Formula & Symmetry & Case & Theory & Result \\
\hline
ScHf2NbO8 & C2 & N substituting for O (4-fold site), 1 in 16 & HSE06 hybrid DFT & unit-cell parameter a 5.069 Å; c-axis length 10.30 Å; mean dopant–nearest-neighbour distance 1.922 Å; relative change in volume per atom 0.578 % \\
HfRuGa5 & P4/mmm & W substituting for Hf, 1 in 4 & r2SCAN meta-GGA & unit-cell parameter a 4.232 Å; c-axis length 6.505 Å; mean dopant-site bond length (CN = 14) 2.973 Å; relative change in volume per atom -0.346 % \\
stannite-type Cu$_2$ZnSnSe$_4$ & - & Cr replacing Cu (CrCu), substituted fraction x = 1/8 & r2SCAN meta-GGA & unit-cell parameter a 5.715 Å; c-axis length 11.49 Å; mean dopant-site bond length (CN = 4) 2.523 Å; relative change in volume per atom 1.514 % \\
mercury phosphide HgP$_2$ & P4$_3$2$_1$2, No. 96 & Te replacing P (TeP) (next to 2 P), substituted fraction x = 1/32 & r2SCAN meta-GGA & unit-cell parameter a 5.326 Å; c-axis length 19.82 Å; mean dopant-site bond length (CN = 2) 2.550 Å; relative change in volume per atom 1.706 % \\
intermetallic ZrTiZnGa & I$\bar{4}$m2, No. 119 & Li replacing Ga (LiGa), doped with 12.5% lithium & r2SCAN meta-GGA & unit-cell parameter a 4.206 Å; c-axis length 7.663 Å; mean dopant-site bond length (CN = 12) 2.889 Å; relative change in volume per atom 0.209 % \\
intermetallic ScCuIn & P6$_3$/mmc, No. 194 & - & r2SCAN meta-GGA & unit-cell parameter a 4.499 Å; c-axis length 6.399 Å \\
calcium platinum bismuth oxide Ca$_4$PtBiO & I4mm, No. 107 & N replacing O (NO), substituted fraction x = 1/5 & r2SCAN meta-GGA & unit-cell parameter a 4.649 Å; c-axis length 15.96 Å; mean dopant-site bond length (CN = 5) 2.353 Å; relative change in volume per atom 0.348 % \\
intermetallic Sr$_2$PdAg & P2$_1$/m, No. 11 & - & r2SCAN meta-GGA & unit-cell parameter a 6.253 Å; lattice parameter b 4.626 Å; c-axis length 8.638 Å; mass per unit volume 5.523 g/cm³; avg. NN distance r$_{NN}$ 3.036 Å; β angle of the conventional unit cell 110.4 degrees \\